Computed values

Within GW (G₀W₀@HSE06), C12H14N4O6Zn (P-1) is found to have a calculated band gap of 5.8 eV.